Crystal & Space group & Method & Result \\
\hline
GdCrTeO6 & P-31c & r2SCAN+U & m$_{e}$* (∥ ab) 1.4 m0; electron m* (∥ c) 1.8 m0 \\
Pb2LaSbO6 & R-3 & DFT (r2SCAN) & m$_{e}$* (∥ ab) 0.53 m0; electron m* (∥ c) 0.38 m0 \\
CaMn$_{2}$O$_{4}$ & Pbcm, orthorhombic & r2SCAN+U & electron m* (∥ c) 1.7 m0; m$_{e}$* along b 3.8 m0; electron mass parallel to the a-axis 4.3 m0 \\
MnMoO$_{3}$(SeO$_{3}$)·H$_{2}$O & P$\bar{1}$, triclinic & r2SCAN+U & electron effective mass m$_{e}$* at 8° to [110] 2.8 m0; electron effective mass m$_{e}$* at 12° to [1$\bar{1}$0] 8.6 m0; m$_{e}$* (4° from [001]) 35 m0 \\
C$_{16}$H$_{12}$N$_{2}$O$_{5}$ & P$\bar{1}$, triclinic & r2SCAN+rVV10 & effective mass m$_{n}$* for electrons 14° away from the a axis 3.6 m0; electron effective mass at 7° from the b axis 40 m0 \\
AgCoO$_{3}$ & P$\bar{1}$, triclinic & r2SCAN+U & electron effective mass m$_{e}$* at 14° to [10$\bar{1}$] 1.4 m0; effective electron mass at 14° to the b* axis 2.2 m0; electron effective mass m$_{e}$* at 5° to [101] 2.6 m0 \\
Na$_{3}$Mg$_{2}$RuO$_{6}$ & C2/m, monoclinic & DFT (r2SCAN) & electron mass parallel to the a-axis 2.0 m0; m$_{e}$* along b 22 m0; conduction-band effective mass normal to the (001) plane 41 m0 \\
BiCrSnO6 & P42nm & r2SCAN+U & m$_{e}$* (∥ ab) 0.32 m0; electron m* (∥ c) 0.34 m0 \\
Sb2S6O21 & P-1 & r2SCAN+rVV10 & effective mass m$_{n}$* for electrons 20° away from the a axis 2.1 m0; electron effective mass at 9° from the b axis 4.2 m0; electron effective mass m$_{e}$* at 19° from the (001) normal 7.1 m0 \\
C$_{15}$H$_{15}$NO$_{6}$S & P$\bar{1}$, triclinic & r2SCAN+rVV10 & effective mass m$_{n}$* for electrons 6° away from the a axis 4.2 m0; effective electron mass at 19° to the b* axis 16 m0 \\
CaSn2P2 & P63/mmc & r2SCAN+rVV10 & m$_{e}$* (∥ ab) 0.28 m0; electron m* (∥ c) 0.46 m0 \\
Ba$_{2}$FeInO$_{5}$ & Imma, orthorhombic & r2SCAN+U & electron mass parallel to the a-axis 0.39 m0; electron m* (∥ c) 0.42 m0; m$_{e}$* along b 0.63 m0 \\
CuSeO$_{4}$ & C222$_{1}$, orthorhombic & DFT (r2SCAN) & electron m* (∥ c) 5.1 m0; m$_{e}$* along b 14 m0; electron mass parallel to the a-axis 14 m0 \\
RbLiP$_{2}$O$_{6}$ & Fdd2, orthorhombic & DFT (r2SCAN) & electron m* (∥ c) 0.53 m0; electron mass parallel to the a-axis 0.54 m0; m$_{e}$* along b 0.54 m0 \\
BaSrCa$_{2}$Cl$_{8}$ & P2/m, monoclinic & r2SCAN+rVV10 & m$_{e}$* along b 0.52 m0; electron effective mass m$_{e}$* at 17° to [101] 0.70 m0; electron effective mass m$_{e}$* at 18° to [10$\bar{1}$] 0.87 m0 \\
Li3Ge2Cl7 & Cmc21 & DFT (r2SCAN) & electron m* (∥ c) 1.4 m0; electron mass parallel to the a-axis 1.4 m0; m$_{e}$* along b 1.9 m0 \\
BaCuScSe$_{3}$ & P2$_{1}$/m, monoclinic & r2SCAN+rVV10 & m$_{e}$* along b 0.33 m0; effective mass m$_{n}$* for electrons 3° away from the a axis 0.51 m0; electron effective mass m$_{e}$* at 3° from the (001) normal 10 m0 \\
MoO(P$_{2}$O$_{7}$) & Pnma, orthorhombic & DFT (r2SCAN) & m$_{e}$* along b 0.46 m0; electron mass parallel to the a-axis 29 m0 \\
Mn(SO$_{4}$)$_{2}$·2H$_{2}$O & P$\bar{1}$, triclinic & r2SCAN+U+rVV10 & electron effective mass at 6° from the b axis 4.8 m0; electron effective mass m$_{e}$* at 6° from the (001) normal 5.7 m0; electron effective mass at 3° from the normal to the bc plane 49 m0 \\
PtBr$_{3}$ & R$\bar{3}$, rhombohedral & r2SCAN+rVV10 & m$_{e}$* (∥ ab) 4.4 m0; electron m* (∥ c) 2.2 m0 \\
K$_{8}$Sb$_{2}$Se & Immm, orthorhombic & r2SCAN+rVV10 & electron mass parallel to the a-axis 0.21 m0; electron m* (∥ c) 0.22 m0; m$_{e}$* along b 0.22 m0 \\
Cs2ReI2Br4 & I4/mmm & r2SCAN+rVV10 & m$_{e}$* (∥ ab) 3.4 m0; electron m* (∥ c) 11 m0 \\
NaTl$_{2}$AsCl$_{6}$ & R$\bar{3}$, rhombohedral & r2SCAN+rVV10 & m$_{e}$* (∥ ab) 0.96 m0; electron m* (∥ c) 0.60 m0 \\
CsNa$_{2}$PSe$_{4}$ & I$\bar{4}$2m, tetragonal & r2SCAN+rVV10 & m$_{e}$* (∥ ab) 0.87 m0; electron m* (∥ c) 0.57 m0 \\